First-principles data

Task: estimate the r2SCAN ΔSCF on HSE06 geometries result for an O atom (bonded to 3 Zr at 2.02 to 2.28 Å; 4.1 Å from the defect's centre; 5.0 Å into the amorphous ZrO2 from the other interface) at interstitial H (charge -1; 5.2 Å into the amorphous ZrO2 from the interface) in a stack of a-ZrO2-coated a-Al2O3 (remark: atoms' shifts narrowly missed their lab check; one small model of the interface; includes a wider rearrangement of the stack).
Answer: E_B − ⟨E_B⟩ for O 1s (average taken inside the amorphous ZrO2 without the defect) -0.23 eV

Q: What does PBEsol ΔSCF on HSE06 geometries give for an O atom (bonded to 4 Al at 1.84 to 2.15 Å; 2.8 Å from the defect's centre; 3.2 Å into the amorphous Al2O3 from the interface) at In on Al's site (charge 0; 1.4 Å into the amorphous Al2O3 from the interface) in a stack of a-Al2O3-coated a-InGaZnO4 (remark: atoms' shifts narrowly missed their lab check; one small model of the interface; includes a wider rearrangement of the stack; atoms move off their sites)?
A: The E_B − ⟨E_B⟩ for O 1s (average taken inside the amorphous Al2O3 without the defect) is 0.54 eV, the initial-state term of the O 1s XPS chemical shift, measured from the mean peak position within the amorphous Al2O3 layer of the model without the defect is 0.66 eV and the final-state shift ΔE_FS(O 1s) vs. the mean line inside a-Al2O3 without the defect is -0.12 eV.

Q: What does HSE06 ΔSCF on r2SCAN geometries give for the O atom (of those within 4 Å) whose 1s level changes most at an O vacancy holding one H (charge +1) in amorphous oxide of In and Zn in the atomic ratio 2:1 (remark: not checked against measurements; a learned potential made the glass; without the cell's charged background, about 0.2 eV higher per unit of positive charge; some sites aren't minima in HSE06; some sites include a lasting rearrangement of the glass)?
A: The mean O 1s binding energy of 24 sites minus that of all O atoms in the defect-free film is 0.18 eV, the O 1s binding energy minus its mean over O atoms in the defect-free film, lowest of 24 sites is -0.61 eV, the E_b(O 1s, highest of 24 sites) − E_b(O 1s, defect-free film mean) is 0.76 eV, the O 1s core-level shift (CLS) averaged over the 6 sites with 3 In as bonded neighbours and referenced to the mean O binding energy in the defect-free film is -0.02 eV, the ΔBE(O 1s) vs. the defect-free film's O mean, avg. of the 6 sites bonded to 3 In + 1 Zn is 0.36 eV and the O 1s core-level shift (CLS) averaged over the 7 sites with 4 In as bonded neighbours and referenced to the mean O binding energy in the defect-free film is 0.37 eV.

Q: What does HSE06 ΔSCF on r2SCAN geometries give for an O atom (neighbours Ga at 1.85 Å (which has 3 O), Zn at 2.00 Å (4 O), Zn at 2.02 Å (4 O), Zn at 2.30 Å (4 O); 2.56 Å from the defect) at an O vacancy holding one H (charge +1; as H on metal; the missing O was bonded to 1 Ga and 3 Zn; nearest metals Ga at 1.7 Å, Zn at 2.0 Å, Zn at 2.3 Å, Zn at 2.4 Å and Zn at 3.4 Å) in amorphous oxide of Ga and Zn in the atomic ratio 1:5 (remark: not checked against measurements; a learned potential made the glass; without the cell's charged background, about 0.2 eV higher per unit of positive charge)?
A: The O 1s chemical shift in binding energy, referenced to the average of all O sites in the defect-free film is 0.57 eV.